DFT results

W(C2H5)F4 adsorbed on the W (110) facet by rev-vdW-DF2 (remark: some starts fell apart, so it may be short-lived) => shortest bond from adsorbate W to surface W 2.67 Å, shortest bond from adsorbate C to surface W 2.43 Å, shortest bond from adsorbate H to surface W 1.95 Å, shortest bond from adsorbate F to surface W 2.09 Å, W-C bond length within the adsorbate 2.16 Å, C-H bond length within the adsorbate 1.18 Å